DFT results

[r2SCAN+rVV10 with HSE06 band edges] NbS₃ [No. 14], phosphorus incorporated on the sulfur sublattice (P_S), Wyckoff 4e, x = 0.13, y = 0.07, z = 0.92: (+/0) donor level above the valence band = 0.52 eV, (+/0) donor level below the conduction band = 0.58 eV, (0/-) acceptor level above the valence band = 0.93 eV, (0/-) acceptor level below the conduction band = 0.17 eV
[r2SCAN with HSE06 band edges] BaSc₂Si₃O₁₀ [No. 11], hydrogen interstitial (Hᵢ): (+/-) transition level above the valence band = 4.25 eV, (+/-) transition level below the conduction band = 2.59 eV
[DD-RSH-CAM] In₂MoO₆ [No. 136], vacancy on the oxygen sublattice (V_O), 4f site at (0.28, 0.28, 0) (remark: further charges may be stable): (2+/+) double donor level above the valence band = 2.50 eV, (2+/+) double donor level below the conduction band = 0.61 eV
[r2SCAN+rVV10 with HSE06 band edges] W₂MoSe₆ [No. 187], vacancy on the tungsten sublattice (V_W): (0/-) acceptor level above the valence band = 0.65 eV, (0/-) acceptor level below the conduction band = 0.88 eV, (-/2-) double acceptor level above the valence band = 0.95 eV, (-/2-) double acceptor level below the conduction band = 0.58 eV